First-principles data

r2SCAN predicts that an In atom (bonded to 6 O; 3.70 Å from the defect) at an O vacancy (charge +2; the missing O was bonded to 3 In; nearest metals In at 2.3 Å, In at 2.3 Å, In at 2.4 Å, Zn at 3.1 Å and In at 3.6 Å) in non-crystalline In-Zn oxide of metal composition In:Zn = 2:1 (remark: such values missed their lab check, which had only other elements; a learned potential made the glass) has a nuclear quadrupole interaction constant C_Q(¹¹⁵In) of 112 MHz and an EFG tensor asymmetry of 0.74.